First-principles data

At the r2SCAN level, Hf solute in MoN (Pnma) (element-rich limits at μ_i = μ_i(pure element) or where a vacancy formation energy reaches zero, other compounds neglected) (remark: this method missed its lab check; the perfect host can distort, which makes this less sure; this route is in doubt) shows an equilibrium E_a for Mo-vacancy-assisted diffusion from the ground-state site, Mo-rich of 3.50 eV and an equilibrium activation energy Q for diffusion via Mo vacancies in the N-rich limit, measured from its lowest-energy site of 2.48 eV. At the optB86b-vdW on r²SCAN geometries level, Zn solute in Mo₃Al (Pm-3n) (element-rich limits at μ_i = μ_i(pure element) or where a vacancy formation energy reaches zero, other compounds neglected) (remark: the same calculation in r2SCAN missed its lab check; this route is in doubt) shows an equilibrium E_a for Mo-vacancy-assisted diffusion from the ground-state site, Mo-rich of 7.25 eV and an equilibrium activation energy Q for diffusion via Mo vacancies in the Al-rich limit, measured from its lowest-energy site of 5.74 eV. According to r2SCAN, V solute in MoSi₂ (I4/mmm) (element-rich limits at μ_i = μ_i(pure element) or where a vacancy formation energy reaches zero, other compounds neglected) (remark: this method missed its lab check; may not be converged with the cell's size; this route is in doubt) has an equilibrium E_a for Mo-vacancy-assisted diffusion from the ground-state site, Mo-rich of 10.31 eV and an equilibrium activation energy Q for diffusion via Mo vacancies in the Si-rich limit, measured from its lowest-energy site of 8.90 eV. According to PBEsol on r²SCAN geometries, Cr solute in Mo₃Si (Pm-3n) (element-rich limits at μ_i = μ_i(pure element) or where a vacancy formation energy reaches zero, other compounds neglected) (remark: the same calculation in r2SCAN missed its lab check) has an equilibrium E_a for Mo-vacancy-assisted diffusion from the ground-state site, Mo-rich of 5.02 eV and an equilibrium activation energy Q for diffusion via Mo vacancies in the Si-rich limit, measured from its lowest-energy site of 4.53 eV.